DFT results

r2SCAN+rVV10 run on cubic AgAl5Te8 (space group F-43m, No. 216) finished: stiffness matrix element C11 = 66.8 GPa, stiffness matrix element C12 = 50.6 GPa, stiffness matrix element C44 = 34.5 GPa